KPS₃ (space group Immm) by r2SCAN => net magnetic moment μ 0.00 μB per atom
ScCuK₂Cl₆ (space group P2₁), spin polarization neglected by r²SCAN+rVV10 => ΔE_f -2.07 eV/atom
Tl2F3 (space group P21/c) by r²SCAN+rVV10 => modulus of rigidity (G) 7 GPa, modulus of elasticity 19 GPa
TiCo2PtH (space group P4/mmm) by r2SCAN => ΔE_f -0.30 eV/atom